[rev-vdW-DF2] elementary step CH₂C(C)CC(CH)CH₂* + O* → CH₂C(C)CC(CH)CH* + OH* on Ru(10-15): r(C···H) of the scissile bond in the transition structure = 1.48 Å, H-O bond length in the transition state (forming bond) = 1.19 Å, absolute value of the transition-state imaginary frequency, frozen slab = 1426 cm^-1, q_Bader(ads) at the TS = -2.00 e, zero-point vibrational energy correction to the forward reaction barrier = -0.17 eV